First-principles data

BaSr3Mg2P4 (Cm) by PBEsol → lowest optical phonon at the zone centre (negative if imaginary) 76.96 cm⁻¹, mean electronic relative permittivity 8.356, long-wavelength refractive index (mean over directions) 2.891
Sn6Se5Te (C2/m) by PBEsol → lowest optical phonon at the zone centre (negative if imaginary) 15.16 cm⁻¹
MgCN2 (R-3m), ε_biax = +2% in the (0001) plane by r²SCAN → lowest optical phonon at the zone centre (negative if imaginary) 250.6 cm⁻¹, mean electronic relative permittivity 3.187, long-wavelength refractive index (mean over directions) 1.785, birefringence (extraordinary less ordinary index) 0.501
Y2H2SeS3 (Pm) by r²SCAN+D3(BJ) → lowest optical phonon at the zone centre (negative if imaginary) 63.35 cm⁻¹
Pd2CuIn (P4/mmm) by PBEsol → lowest optical phonon at the zone centre (negative if imaginary) 114.3 cm⁻¹, resistivity from phonons at 300 K (in the basal plane) 8.456 μΩ cm, resistivity from phonons at 300 K (along c) 4.906 μΩ cm, electron-phonon coupling constant λ 0.135, electrons' mean free path at 300 K 27.44 nm
Ni6TaSb (Cmmm), with the lattice vectors of Ni6BiSb by r²SCAN → lowest optical phonon at the zone centre (negative if imaginary) 80.26 cm⁻¹
B11 TiAu (P4/nmm), [110], [001] shear strain component = +2.25% by HSE06 → lowest optical phonon at the zone centre (negative if imaginary) 105.0 cm⁻¹
Ca2HfZrSbP3 (Pm) by PBEsol → lowest optical phonon at the zone centre (negative if imaginary) 82.97 cm⁻¹
D019 Fe3Ga (P63/mmc), +0.8% biaxial strain in the (10-10) plane by PBEsol → lowest optical phonon at the zone centre (negative if imaginary) 137.2 cm⁻¹
β-MoGe2 (I4/mmm), -3.6% uniaxial strain along [100] by PET-MAD-S 1.6 (machine-learned potential) → lowest optical phonon at the zone centre (negative if imaginary) 187.3 cm⁻¹
In3Al2P4Sb (Imm2) by SevenNet-0 (machine-learned potential) → lowest optical phonon at the zone centre (negative if imaginary) 44.22 cm⁻¹
NbNi2 (Cmcm), ε_biax = +0.8% in the (001) plane by PBEsol → lowest optical phonon at the zone centre (negative if imaginary) 74.23 cm⁻¹
V3Zn (Pm-3n) by HSE06 → lowest optical phonon at the zone centre (negative if imaginary) -107.1 cm⁻¹
HfZrGe2O8 (I-4m2), +0.8% biaxial strain in the (100) plane by r²SCAN → lowest optical phonon at the zone centre (negative if imaginary) 122.1 cm⁻¹, mean lattice thermal conductivity at 300 K 10.46 W/(m K), lattice thermal conductivity across the c axis at 300 K 10.08 W/(m K), lattice thermal conductivity along the c axis at 300 K 11.22 W/(m K), mean lattice thermal conductivity at 300 K with a single isotope of each element 10.55 W/(m K)
Tl2PdHgCl6 (C2/m), +3% shear strain between [001] and [010] by r²SCAN → lowest optical phonon at the zone centre (negative if imaginary) 27.14 cm⁻¹, mean electronic relative permittivity 4.030, long-wavelength refractive index (mean over directions) 2.007
Cs2RbGaF6 (R-3) by r²SCAN (remark: doubtful) → lowest optical phonon at the zone centre (negative if imaginary) 44.53 cm⁻¹, mean electronic relative permittivity 2.213, long-wavelength refractive index (mean over directions) 1.488
Ag2CdGeS2Te2 (Fmm2) by LDA → lowest optical phonon at the zone centre (negative if imaginary) 13.96 cm⁻¹
Heusler FeCo2Ga by PBEsol → lowest optical phonon at the zone centre (negative if imaginary) 220.0 cm⁻¹
Au2In2S3Se (C2) by r²SCAN → lowest optical phonon at the zone centre (negative if imaginary) 47.96 cm⁻¹
CuIn2PSe2 (I-4m2), at 2 gigapascals by r²SCAN (remark: doubtful) → lowest optical phonon at the zone centre (negative if imaginary) 47.18 cm⁻¹
NbRuMo2 (P4/mmm) by PET-OMAD-S (machine-learned potential) → lowest optical phonon at the zone centre (negative if imaginary) 79.45 cm⁻¹
BaScAl (P4/nmm) by HSE06 → lowest optical phonon at the zone centre (negative if imaginary) 71.77 cm⁻¹
KAsF4 (C2), +1.5% biaxial strain in the (001) plane by PBEsol → lowest optical phonon at the zone centre (negative if imaginary) 71.59 cm⁻¹, mean electronic relative permittivity 2.197, long-wavelength refractive index (mean over directions) 1.482
GaPSe4 (P-42c), at 1.5 gigapascals by r²SCAN+D3(BJ) → lowest optical phonon at the zone centre (negative if imaginary) 52.96 cm⁻¹
Ag2WS4 (I-42m), with the lattice vectors of Ag2WSe4 by rVV10 → lowest optical phonon at the zone centre (negative if imaginary) 40.14 cm⁻¹
C2BiO3 (C2/m), -2.4% biaxial strain in the (100) plane by rVV10 → lowest optical phonon at the zone centre (negative if imaginary) 22.47 cm⁻¹
BaAl3Si (I4mm) by PBEsol → lowest optical phonon at the zone centre (negative if imaginary) 118.6 cm⁻¹, resistivity from phonons at 300 K (in the basal plane) 20.69 μΩ cm, resistivity from phonons at 300 K (along c) 48.67 μΩ cm, electron-phonon coupling constant λ 0.424, electrons' mean free path at 300 K 7.785 nm
Sc2SbAsO6 (R3m) by PET-OMat-S+D3(BJ) (machine-learned potential) → lowest optical phonon at the zone centre (negative if imaginary) -33.90 cm⁻¹
Re4S4Te3Se (R3m), ε_biax = -0.5% in the (0001) plane by PBEsol → lowest optical phonon at the zone centre (negative if imaginary) 86.55 cm⁻¹
Mo2Ru (I4/mmm) by PBEsol → lowest optical phonon at the zone centre (negative if imaginary) 116.9 cm⁻¹
Ga3BiSe4Te2 (Cm), with the lattice vectors of BiSb3Se4Te2 by rVV10 → lowest optical phonon at the zone centre (negative if imaginary) 30.91 cm⁻¹
NiAl3 (C2/m), ε = +2% along [100], all other strain components zero by PET-OMAD-S (machine-learned potential) → lowest optical phonon at the zone centre (negative if imaginary) 87.30 cm⁻¹